First-principles data

Task: estimate the EAM (force field) result for the (110) surface of CuAl7 (space group Pmmm) (6.8 Å film).
Answer: surface energy σ 1.00 J/m2

Task: estimate the PBEsol result for NaCl-type GdS(110) (slab thickness = 9.8 Å) (remark: not the ground state).
Answer: surface energy σ 1.25 J/m2